crystal	symmetry	method	remark	result
SnCdZnO3	P-3m1	r2SCAN	-	lowest optical phonon frequency at Γ (imaginary shown as negative) -119.3 1/cm
CrIr3	Pm-3m	HSE06	doubtful	cell volume per atom 14 Å3/atom